First-principles data

Q: What does DFT-PBEsol give for Mg₂PdAu₄Zn in P4/mmm?
A: The D(E) averaged from about 0.4 eV below to about 0.4 eV above EF is 0.303 states/eV per atom.

Q: What does DFT-PBEsol give for neutral V_In in RuIn₂BiO₈ in Cmmm (simulation box of 24 atoms)?
A: The D(E) averaged from about 0.4 eV below to about 0.4 eV above EF is 0.304 states/eV per atom, the M_tot per cell is 0.000 Bohr magnetons and the maximum atom-resolved spin moment is 0.000 Bohr magnetons.

Task: estimate the DFT-HSE06 result for Ag substituting for Ru in Ti3MoRu2 in P4/mmm (1 in 8).
Answer: D(E) averaged from about 0.4 eV below to about 0.4 eV above EF 0.514 states/eV per atom

Task: estimate the DFT-HSE06 result for Cd_Mg (site 2 of 2) in Mg₄NiZn in Fmmm (1/16 substitution).
Answer: D(E) averaged from about 0.4 eV below to about 0.4 eV above EF 0.324 states/eV per atom